DFT results

YTiN2 in C2/m; vdW-DF3-opt1; mean atomic volume: 11.6 Å³/atom